1. ScBiO2Se (Cmcm): r2SCAN meta-GGA (remark: doubtful: it includes the strain energy of another functional's geometry) energy of mixing from Bi2O2Se and Sc2O2Se in the I4/mmm structure 41.25 meV/atom